Computed values

NbVO4 [No. 65], -1.2% uniaxial deformation along [100] by PBEsol -> maximum distance from V to its first-shell neighbors 1.978 Å, average strain perpendicular to the loading direction 0.251 %
VNbTa2O10 [No. 6], +3% uniaxial deformation along [100] by r2SCAN -> maximum distance from V to its first-shell neighbors 2.027 Å, average strain perpendicular to the loading direction -0.512 %
NbHf2VC4 [No. 47], -1% equibiaxial strain in (001) by r2SCAN -> maximum distance from V to its first-shell neighbors 2.217 Å, out-of-plane strain normal to (001) 0.542 %
V2Hf2Si3Ge [No. 6], +2.4% equibiaxial strain in (001) by r2SCAN -> maximum distance from V to its first-shell neighbors 2.926 Å, out-of-plane strain normal to (001) -2.369 %
NbMo2VO8 [No. 47], 12 GPa by r2SCAN (remark: doubtful) -> maximum distance from V to its first-shell neighbors 1.949 Å, (V − V0)/V0 -4.040 %
CrVS4 [P2/m], -1% biaxial strain in the (001) plane by PBE+D3(BJ) -> maximum distance from V to its first-shell neighbors 2.334 Å, out-of-plane strain normal to (001) 0.930 %
VZrP [No. 62], -1% equibiaxial strain in (100) by r2SCAN -> maximum distance from V to its first-shell neighbors 2.597 Å, out-of-plane strain normal to (100) 0.750 %
Nb4VC2N3 [Cm], -1% biaxial strain in the (001) plane by PBEsol -> maximum distance from V to its first-shell neighbors 2.267 Å, out-of-plane strain normal to (001) 0.686 %
V2TaNbO8 [Immm], +1.6% uniaxial strain along [001] by PBE -> maximum distance from V to its first-shell neighbors 2.074 Å, average strain perpendicular to the loading direction -0.240 %
VSnS4 [P2/m], -3% biaxial strain in the (100) plane by PBE+D3(BJ) -> maximum distance from V to its first-shell neighbors 2.378 Å, out-of-plane strain normal to (100) 3.398 %
VTaN2 [No. 44], -1.5% uniaxial deformation along [010] by PBE -> maximum distance from V to its first-shell neighbors 2.208 Å, average strain perpendicular to the loading direction 0.262 %
Ta4VC5 [C2/m], at 3 GPa by r2SCAN -> maximum distance from V to its first-shell neighbors 2.191 Å, (V − V0)/V0 -0.926 %
VHfO4 [No. 65], +1.5% uniaxial deformation along [001] by PBEsol -> maximum distance from V to its first-shell neighbors 1.975 Å, average strain perpendicular to the loading direction -0.556 %
Hf3VAlSi3 [Pm], +3.6% uniaxial strain along [010] by PBEsol -> maximum distance from V to its first-shell neighbors 2.756 Å, average strain perpendicular to the loading direction -1.105 %
VTaO5 [No. 11], 1.5 GPa by r2SCAN -> maximum distance from V to its first-shell neighbors 1.989 Å, (V − V0)/V0 -0.905 %
W3V2 [No. 12], +3.6% uniaxial deformation along [001] by PBEsol -> maximum distance from V to its first-shell neighbors 3.103 Å, average strain perpendicular to the loading direction -1.202 %
V2SrP4O14 [No. 2], +1.5% uniaxial deformation along [010] by PBEsol -> maximum distance from V to its first-shell neighbors 2.088 Å, average strain perpendicular to the loading direction -0.654 %
Ba2FeVO6 [Pmm2], -3% biaxial strain in the (100) plane by PBEsol -> maximum distance from V to its first-shell neighbors 1.965 Å, out-of-plane strain normal to (100) 2.120 %
beta-Zn2V2O7 [C2/m], -1.2% uniaxial strain along [100] by r2SCAN -> maximum distance from V to its first-shell neighbors 1.760 Å, average strain perpendicular to the loading direction 0.405 %
VTiSi2 [No. 25], +1.2% equibiaxial strain in (010) by r2SCAN -> maximum distance from V to its first-shell neighbors 2.877 Å, out-of-plane strain normal to (010) -1.196 %
VWTaTiC2 [No. 6], +1.5% uniaxial deformation along [100] by r2SCAN -> maximum distance from V to its first-shell neighbors 2.111 Å, average strain perpendicular to the loading direction -0.315 %
VW3S8 [No. 25], +1.6% uniaxial deformation along [100] by PBE+D3(BJ) -> maximum distance from V to its first-shell neighbors 2.359 Å, average strain perpendicular to the loading direction -0.271 %
LaYV2O6 [Pmn21] by PBEsol -> maximum distance from V to its first-shell neighbors 2.008 Å
VRuO4 [No. 65], +1% equibiaxial strain in (001) by PBEsol -> maximum distance from V to its first-shell neighbors 1.902 Å, out-of-plane strain normal to (001) -0.920 %